Computed values

| Formula | Space group | Case | Method | Thermopower at 600 K for a doping level of 1e+18 cm⁻³ [μV K⁻¹] | Thermopower at 600 K for a doping level of 1e+19 cm⁻³ [μV K⁻¹] | Thermopower at 600 K for a doping level of 1e+20 cm⁻³ [μV K⁻¹] | Thermopower at 600 K for a doping level of 1e+21 cm⁻³ [μV K⁻¹] |
|---|---|---|---|---|---|---|---|
| ZnTaO<sub>3</sub> | No. 2 | hole-type charge carriers | HSE06 + spin-orbit coupling | 688 | 490 | 294 | 124 |